Calculated properties

According to DFT (PBE), GaCl₂ in Pnna, orthorhombic (remark: doubtful) has a hole effective mass (harmonic mean over directions) of 2.299 mₑ.